PBEsol ΔSCF on r²SCAN+rVV10 geometries gives a surface W atom (bonded to 10 W, and to Si and Cl of the adsorbate; 0.1 Å above the adsorbate-free surface's top heavy atom) beside reacted Si(nPr)Cl3 (split into C3H7Si (on W) and 3 × Cl (on W)) on clean W(110) (areal coverage of 0.88 per square nanometer) (remark: its lab check passed, but had no case like this; other products may be lower) a W 4f7/2 core-level binding energy (CLBE, Fermi-level reference, aligned to one measured peak) of 31.24 eV and a tungsten 4f7/2 core-electron binding energy shift (ΔCEBE) from the same level in the substrate of -0.15 eV.